DFT results

- bare copper(111), inhibitor layer of pyridine (bound by pyridine → C5H4N* + ½ H2), 0.7 molecules per nm² in a 1.48 nm² surface cell: r²SCAN+rVV10 mean d(C-Cu) of the bonds to the surface 2.08 angstrom, mean d(N-Cu) of the bonds to the surface 1.96 angstrom, average Bader partial charge of the largest surface-bound fragment of a molecule -0.35 e, Δμ per cell vs. the uninhibited surface (positive for positive end outward) 0.72 e Å